First-principles data

Cu₂ZrP₂ (P3̄m1, trigonal) | TPSS | density of states within about 0.2 eV of the Fermi level 0.143 states/eV per atom
TiPdCu2 (Pmmn), on the lattice of TiPdAu2 | r²SCAN | density of states within about 0.2 eV of the Fermi level 0.671 states/eV per atom
NiGe2 (Pnnm) | HISS | density of states within about 0.2 eV of the Fermi level 0.219 states/eV per atom
TaPd₆Zn (P4/mmm, tetragonal) | LDA | density of states within about 0.2 eV of the Fermi level 0.463 states/eV per atom
Ti₂VMoN₂ (Imm2, orthorhombic), -3% uniaxial strain along [001], other dimensions held | r2SCAN+rVV10 | density of states within about 0.2 eV of the Fermi level 0.636 states/eV per atom | energy relative to the unstrained cell 9.110 meV/atom | uniaxial stress, positive in tension -8.340 GPa
AuInGa₂ (P4/mmm, tetragonal), on the lattice of AuInSn2 | r²SCAN | density of states within about 0.2 eV of the Fermi level 0.451 states/eV per atom | Drude plasma energy (mean over directions) 6.988 eV | Drude plasma energy (in the basal plane) 7.158 eV | Drude plasma energy (along c) 6.635 eV | resistivity times mean free path, ρλ (mean over directions) 11.18 10⁻¹⁶ Ω m² | resistivity times mean free path, ρλ (in the basal plane) 10.70 10⁻¹⁶ Ω m²
Ti3Si (I4/mmm) | MS2 | density of states within about 0.2 eV of the Fermi level 0.831 states/eV per atom | mean Fermi velocity 2.759 10⁵ m/s
V4InAlC2 (P-6m2) | r²SCAN | density of states within about 0.2 eV of the Fermi level 0.599 states/eV per atom
Cr₂AlB (P6₃/mmc, hexagonal) | GGA-PBEsol | density of states within about 0.2 eV of the Fermi level 0.881 states/eV per atom
HgAuBi₂As₂ (Pm, monoclinic) | GGA-PBEsol (remark: doubtful) | density of states within about 0.2 eV of the Fermi level 0.374 states/eV per atom
Sc₂RuIr (P4/mmm, tetragonal) | LDA (VWN) | density of states within about 0.2 eV of the Fermi level 0.442 states/eV per atom | mean Fermi velocity 6.156 10⁵ m/s
Mg₄AuAg₂ (R3̄m, rhombohedral) | LDA (VWN) | density of states within about 0.2 eV of the Fermi level 0.285 states/eV per atom